Simulation summary

At the DFT (LDA) level, ZnMoN₂ (space group P6₃mc, hexagonal) ((101̄0) biaxial strain, ε = +1%) shows a DOS near EF (about ±0.2 eV) of 0.035 states/eV per atom.